Computed values

Within RPBE, Al3V2As3 (R32) (FM ordering) is found to have a computed band gap Eg of 0.0 eV. tetragonal PbTiO3 (P4mm) was studied in GW (G0W0 from PBE), where its computed band gap Eg equals 3.2 eV.